First-principles data

Task: estimate the PBEsol result for B2Al4P5As (space group P3m1) (-0.75% biaxial strain in the (0001) plane).
Answer: strain-induced change in total energy 1.194 meV/atom and direction-averaged in-plane stress σip (positive for tension) -1.449 GPa

Task: estimate the r2SCAN result for t-ZrO2 (+1% uniaxial strain along [100]).
Answer: strain-induced change in total energy 0.766 meV/atom and applied uniaxial stress (σ > 0 for tension) 2.347 GPa

Task: estimate the r2SCAN result for ordered In0.5Al0.5P (space group #115) (-1.5% biaxial strain in the (100) plane).
Answer: strain-induced change in total energy 5.171 meV/atom and direction-averaged in-plane stress σip (positive for tension) -2.421 GPa

Task: estimate the LDA result for CuAu-ordered InCuS2 (space group #115) (+1% biaxial strain in the (001) plane).
Answer: strain-induced change in total energy 1.071 meV/atom and direction-averaged in-plane stress σip (positive for tension) 0.825 GPa

Task: estimate the PET-MAD-S 1.6 (machine-learned potential) result for Mg3ZnO4 (space group P4/mmm) (-1.5% uniaxial strain along [100]).
Answer: strain-induced change in total energy 2.026 meV/atom and applied uniaxial stress (σ > 0 for tension) -4.715 GPa

Q: What does r2SCAN give for Ag2GeS2Te (space group Cmc21) (+3% shear strain between [010] and [001])?
A: The strain-induced change in total energy is 0.971 meV/atom and the τ_shear is 0.411 GPa.

Task: estimate the rMS-RPBEl result for alpha-BeO (-2% biaxial strain in the (10-10) plane).
Answer: strain-induced change in total energy 9.006 meV/atom and direction-averaged in-plane stress σip (positive for tension) -10.20 GPa

Q: What does PBEsol give for ordered Sc0.75Al0.25N (space group #166) (+1% biaxial strain in the (0001) plane)?
A: The strain-induced change in total energy is 3.154 meV/atom and the direction-averaged in-plane stress σip (positive for tension) is 5.061 GPa.

Q: What does r2SCAN give for AlSiP (space group #160) (+0.75% biaxial strain in the (11-20) plane)?
A: The strain-induced change in total energy is 1.414 meV/atom and the direction-averaged in-plane stress σip (positive for tension) is 1.475 GPa.

Task: estimate the r2SCAN result for Zr2N2O (space group #139) (-0.8% biaxial strain in the (001) plane).
Answer: strain-induced change in total energy 1.634 meV/atom and direction-averaged in-plane stress σip (positive for tension) -1.692 GPa

Task: estimate the r2SCAN result for In2ScN3 (space group #164) (-1.5% biaxial strain in the (0001) plane).
Answer: strain-induced change in total energy 8.277 meV/atom and direction-averaged in-plane stress σip (positive for tension) -6.999 GPa

Task: estimate the PET-OMAD-S (machine-learned potential) result for V2MgS6 (space group #12) (-1.5% biaxial strain in the (001) plane).
Answer: strain-induced change in total energy 1.945 meV/atom and direction-averaged in-plane stress σip (positive for tension) -0.839 GPa